Computed values

crystal, symmetry, case, theory, computed band gap [eV]
WCr10, #12, "+1% equibiaxial strain in (010), other strain components zero", PBEsol, 0.00